EAM (force field) run on CoMo (space group Pm-3m) (remark: not the ground state; without LO-TO splitting) finished: highest zone-center phonon = 237 cm⁻¹